DFT results

When the reaction O-H* + HBpin → O-B(pin)* + H2 (HBpin = pinacolborane) on methylated a-SiO2 slab modeling SiOCH, bearing 2.8 Si-CH3 groups and 1.4 OH groups per nm² (cell footprint 1.45 nm²) is calculated with rev-vdW-DF2//r2SCAN+rVV10 (remark: r2SCAN+rVV10 missed its lab check on barriers; one patch of a glass that a learned potential made; the slab may have a lower form), the energy barrier with respect to the adsorbed state is 1.68 eV and the E_TS − E(separated reactants) is 0.97 eV.
We ran HSE06-D3(BJ)//r2SCAN+rVV10 with a CCSD(T) cluster correction on the etch step (*Ge)(*Si)SiCl2 + HCl(g) → (*Si)SiCl3 + *GeH (HCl breaking the Si-Ge back bond; once the site has reacted with 1 Cl2; Ge in place of one of the site's Si neighbours) on Si(100)-(2×1) surface with every surface dimer terminated by one Cl per atom (simulation cell with a 1.18 nm² cross-section parallel to the surface) (remark: r2SCAN+rVV10 missed its lab check on barriers; includes the strain of a crowded layer) and found that its reaction barrier with respect to the adsorbed reactant is 1.74 eV, its transition-state energy vs. reactants at infinite separation is 1.61 eV, its backward reaction barrier is 2.53 eV and its overall activation energy, taken as the largest climb from any state to a later one is 1.74 eV.